{"formula": "trigonal B3NPAs", "sg": "P3m1", "xc": "PBE", "remark": "doubtful: the gap is so narrow that the bands may be inverted", "hole effective mass (harmonic mean over directions) [m_0]": 0.284}
{"formula": "K3TaNb2O9", "sg": "Cmmm", "case": "+0.5% uniaxial strain along [010]", "xc": "PBEsol", "remark": "doubtful", "hole effective mass (harmonic mean over directions) [m_0]": 1.448}
{"formula": "tetragonal CaCdPF", "sg": "P4/nmm", "xc": "PBE", "remark": "doubtful", "hole effective mass (harmonic mean over directions) [m_0]": 0.412}
{"formula": "monoclinic Ga5P2As3", "sg": "Cm", "case": "uniaxially strained by +4.5% along [100], zero transverse strain", "xc": "PBEsol", "hole effective mass (harmonic mean over directions) [m_0]": 0.091, "E_strained − E_unstrained [meV/atom]": 18.93, "σ (uniaxial, tension positive) [GPa]": 6.181}
{"formula": "SbTeI", "sg": "P21/c", "xc": "PBE+D3(BJ)", "remark": "doubtful", "hole effective mass (harmonic mean over directions) [m_0]": 0.632}
{"formula": "Cs2AgBiCl6 double perovskite", "sg": "Fm-3m", "case": "(111) in-plane biaxial strain of -1.2%", "xc": "LDA", "hole effective mass (harmonic mean over directions) [m_0]": 0.329, "E_strained − E_unstrained [meV/atom]": 1.088, "average in-plane stress (tensile positive) [GPa]": -0.500}
{"formula": "tetragonal BaSr2Sn3O9", "sg": "P4/mmm", "case": "with the lattice vectors of BaSr2Ti3O9", "xc": "PBEsol", "remark": "doubtful", "hole effective mass (harmonic mean over directions) [m_0]": 1.097}
{"formula": "wurtzite-derived MgGeN2", "xc": "MS2", "hole effective mass (harmonic mean over directions) [m_0]": 0.560}
{"formula": "tetragonal CdAlInTe4", "sg": "I-4", "xc": "LAK", "hole effective mass (harmonic mean over directions) [m_0]": 0.323}
{"formula": "trigonal La3ScO6", "sg": "P3m1", "xc": "PBE", "remark": "doubtful", "hole effective mass (harmonic mean over directions) [m_0]": 4.275}
{"formula": "orthorhombic TaNbN2", "sg": "Imm2", "xc": "LDA", "hole effective mass (harmonic mean over directions) [m_0]": 0.154}
{"formula": "rhombohedral MgGeSn2O6", "sg": "R3", "xc": "PBE", "hole effective mass (harmonic mean over directions) [m_0]": 1.990}
{"formula": "tetragonal Sr3HfTi2O9", "sg": "P4/mmm", "case": "(100) in-plane biaxial strain of -0.5%", "xc": "PBEsol", "remark": "doubtful", "hole effective mass (harmonic mean over directions) [m_0]": 1.237}
{"formula": "trigonal Sc2InGaO6", "sg": "P-3m1", "xc": "LDA", "hole effective mass (harmonic mean over directions) [m_0]": 0.726}
{"formula": "BaMg2P2", "sg": "P-3m1", "xc": "optB88-vdW", "remark": "doubtful: the cell isn't fully relaxed", "hole effective mass (harmonic mean over directions) [m_0]": 0.361}
{"formula": "monoclinic CuP2SbSe6", "sg": "C2", "xc": "r2SCAN+D3(BJ)", "hole effective mass (harmonic mean over directions) [m_0]": 0.650}